Simulation summary

According to AM05, HfAu4 (space group No. 139) has a volume per atom of 18 Å^3/atom.

At the PBEsol level, Ta4ReWMnV (space group Pmm2) shows a formation energy of -0.2 eV per atom.

According to r2SCAN+rVV10, ZrNi2Si2 (space group No. 139) (+4.5% [100]/[001] shear strain) has a mean density of states in a window of roughly ±0.2 eV centred on E_F of 0.545 states/eV per atom, a strain energy of 9.159 meV/atom and a shear stress σ_s of 4.837 GPa.

According to PET-MAD-S 1.6+D3(BJ) (machine-learned potential), MgCdHg2Te4 (space group No. 160) has a bulk modulus B of 40 GPa.

According to r2SCAN+rVV10, ordered AlP0.2Sb0.8 (space group No. 160) has an electron effective mass of 0.18 m0.

At the PBEsol level, Rb2UO4 (space group I4/mmm) shows a formation energy of -2.7 eV per atom. In experiments on Rb2UO4 (I4/mmm), the formation enthalpy is -2.8001 eV/atom (298 K, solution-reaction calorimetry).

According to r2SCAN, U2NiAgSn2 (space group No. 187) has a volume per atom of 21 Å^3/atom.

According to r2SCAN, RbK4CuAs2 (space group No. 166) has a calculated E_gap of 1.1 eV.

According to LDA, ordered Cd0.5Zn0.5Te (space group No. 123) has a mean density of states in a window of roughly ±0.2 eV centred on E_F of 0.476 states/eV per atom and an average Fermi velocity of 5.801 10⁵ m/s.

According to HSE06, IrC4N2H4Br2 (space group No. 65) (remark: doubtful: it includes the strain energy of another functional's geometry) has a formation energy of -0.1 eV per atom.

At the PET-OMat-S (machine-learned potential) level, Al2B2PAs3 (space group Cm) shows a Hill shear modulus of 55.71 GPa, an isotropic Young's modulus in the Voigt–Reuss–Hill (VRH) scheme of 139.4 GPa, a polycrystalline Poisson's ratio ν (Hill average) of 0.251, a calculated Vickers hardness (empirical relation) of 8.413 GPa, a longitudinal sound speed in the polycrystalline material of 6.600 km s⁻¹ and a S-wave velocity of the polycrystalline material of 3.804 km s⁻¹.

At the r2SCAN level, Hg2Mg2S3Te (space group No. 8) shows a median optical transition energy of 4.956 eV.

At the HSE06 level, Ta2Se3 (space group P21/m) (+1.5% biaxial strain in the (100) plane, other dimensions held) shows a calculated E_gap of 0.0 eV.

At the LDA level, Ba2FePbO6 (space group No. 225) (remark: not the ground state; doubtful: it includes the strain energy of another functional's geometry) shows a formation energy of -2.2 eV per atom.

According to GFN1-xTB (tight binding), MoRu6 (space group No. 12) has a volume per atom of 15 Å^3/atom.

At the r2SCAN level, ordered Si0.75Ge0.25C (space group No. 8) (42% unlike-species pairs, Cm ordering) shows a formation energy of -0.2 eV per atom.

At the r2SCAN level, TaNb (space group I41/amd) shows a calculated E_gap of 0.0 eV.

According to r2SCAN, Mo2WNi3AlGe2 (space group No. 6) has a volume per atom of 13 Å^3/atom.

According to PBEsol, Cd2Be5S7 (space group No. 160) has a calculated minimum direct band gap of 1.521 eV.

According to PBEsol, RhPd5 (space group Cmmm) has a mean density of states in a window of roughly ±0.2 eV centred on E_F of 2.028 states/eV per atom, a Hill shear modulus of 66.75 GPa, an isotropic Young's modulus in the Voigt–Reuss–Hill (VRH) scheme of 181.7 GPa, a polycrystalline Poisson's ratio ν (Hill average) of 0.361, a longitudinal sound speed in the polycrystalline material of 5.008 km s⁻¹ and a S-wave velocity of the polycrystalline material of 2.336 km s⁻¹.

According to PBEsol+DMFT, Mg3MoN3 (space group No. 63) has a largest long-lived d-shell local moment in the paramagnetic state of 0.105 μB, a maximum instantaneous local moment of a d shell of 1.686 μB and an effective mass enhancement of 1.105.

At the LDA level, GeC (space group No. 194) shows a lowest ω_opt(Γ) (< 0 if imaginary) of 27.02 cm⁻¹.

According to r2SCAN-L, Ti6CoCu (space group No. 139) (remark: doubtful: it includes the strain energy of another functional's geometry) has a formation energy of -0.1 eV per atom.

At the r2SCAN level, Au2CdGeS4 (space group No. 38) shows a mean density of states in a window of roughly ±0.2 eV centred on E_F of 0.164 states/eV per atom.

At the HSE12 level, ramsdellite TiO2 (space group Pnma) shows a calculated minimum direct band gap of 4.762 eV. Experimentally, TiO2 (anatase, I41/amd) has a smallest direct gap of 3.5 eV.

At the PBEsol level, CaMn2As2 (space group P4/nmm) (remark: not the ground state) shows a reflectance R at λ = 589 nm of 40.23 %, a refractive index at a wavelength of 589 nm of 1.810, a refractive index at a wavelength of 193 nm of 1.898 and an extinction coefficient at 193 nm of 2.374.

At the PET-OMat-S (machine-learned potential) level, Ca2Ni3PdGe2P2 (space group C2) shows a volume per atom of 16 Å^3/atom.

According to PBEsol+DMFT, CoNiP (space group P4/nmm) (-3% biaxial strain in the (100) plane) has a calculated E_gap of 0.0 eV.

According to HSE06, V2GaS4 (space group No. 141) (-2% uniaxial strain parallel to [110]) has a net magnetization of 0.0 μB/atom.

At the rMS-RPBEl level, WSn4C5 (space group No. 156) shows a formation energy of 0.9 eV per atom.

According to TPSS, SnC (space group No. 186) (-0.8% uniaxial strain parallel to [11-20]) has an electron effective mass of 0.07 m0.

At the r2SCAN level, ZrPd (space group No. 129) shows a mean density of states in a window of roughly ±0.2 eV centred on E_F of 0.767 states/eV per atom, an average Fermi velocity of 2.952 10⁵ m/s, a Hill shear modulus of 48.90 GPa, an isotropic Young's modulus in the Voigt–Reuss–Hill (VRH) scheme of 130.4 GPa, an elastic stiffness constant C11 of 165.8 GPa and an elastic stiffness constant C12 of 121.0 GPa.